DFT results

- Co₄Ga₃Ge (R3): PBEsol N(E) within ~0.2 eV of EF 0.846 states/eV per atom, spin polarization near the Fermi level -16.35 %, largest on-site spin moment 0.560 μB
- AuSb₄ (I4₁/a): PBEsol (remark: doubtful: it relaxed to a cell whose proportions differ from the given one's by over 8%) N(E) within ~0.2 eV of EF 0.434 states/eV per atom